Simulation summary

HSE06 run on AgLi2F4 (space group P2_1/c, no. 14) finished: theoretical minimum direct band gap = 3.41 eV, theoretical fundamental gap including spin–orbit effects = 2.87 eV
r²SCAN run on GaYBa2Te5 (space group Cmc2_1, no. 36) finished: net spin moment = 0.0 μB/atom
G0W0@r2SCAN (with r2SCAN's spin-orbit coupling added) run on zinc silicofluoride (ZnSiF6) (space group R-3, no. 148) finished: theoretical lowest direct G₀W₀ quasiparticle gap including SOC = 11.60 eV, smallest vertical gap minus band gap by single-shot GW including spin-orbit effects = 0.24 eV
HSE06 run on RhLu7Gd8O24 (space group P-1, no. 2) finished: theoretical band gap = 4.0 eV
r²SCAN run on Pt2Mn (space group I4_1/amd, no. 141) finished: volume per atom = 15 Å³/atom
r²SCAN run on Hf15SbN8 (space group Imm2) finished: net spin moment = 0.0 μB/atom
r²SCAN run on scheelite-type barium tungstate (space group I4_1/a, no. 88) finished: single-particle level of the hole polaron measured from the VBM = 2.29 eV, self-trapped hole (STH) binding energy = 0.597 eV
r²SCAN run on RuNbB (010) surface (space group Cmcm, no. 63) finished: Ead (intact H2O, r2SCAN) = -0.90 eV
r²SCAN run on Nb2HfB4 (001) surface (space group Immm, no. 71) finished: γ_surf = 3.5 J m⁻²
r2SCAN+rVV10 run on Bi8Pd3La4 (114) surface (space group P-4m2, no. 115) finished: work function Φ = 4.0 eV
r²SCAN run on Mn5Co3 (space group Im-3m) finished: net spin moment = 1.7 μB/atom
r²SCAN run on NiFeS4 (space group P21/c), neutral Ni vacancy finished: change in net magnetic moment per vacancy = 0.70 μB
r²SCAN run on W2TaB4 (112) surface (space group Immm, no. 71) (remark: on (112), C next to B, Ta and W, O to Ta) finished: r2SCAN E_act for surface dissociation of CO2 (gas-phase initial state) = 0.144 eV
r²SCAN run on ZrHf5N6 (space group P-3m1, no. 164) finished: net spin moment = 0.0 μB/atom
r²SCAN run on FeB-type zirconium monogermanide finished: volume per atom = 19 Å³/atom
r2SCAN+U run on Ti20BiBa7O36 (space group P1, no. 1) finished: volume per atom = 13 Å³/atom